crystal	space group	system	theory	remark	result
baddeleyite-type hafnium oxide	-	Sc at the Hf position, spin-polarized, total moment 1 μB at charge state 0 and 0 μB at charge state -1	HISS	the same atoms are lower as another defect; such values missed their lab check	vertical emission energy for radiative electron capture at charge state 0 4.00 eV
β-silicon nitride	No. 176	Se at the N position, N site in a shell of 3 Si, mean radius 1.73 Å, charge states 0 and -1 with net moments of 1 μB and 0 μB respectively	DD-r2SCAN	one charge is never the lowest (negative U); such values missed their lab check	vertical emission energy for radiative electron capture at charge state 0 1.20 eV; vertical photoionisation energy for electron release from charge state -1 3.94 eV; vertical emission energy for radiative capture of a hole by the defect in charge state -1 3.01 eV; vertical photoionization energy for hole emission from charge state 0 5.75 eV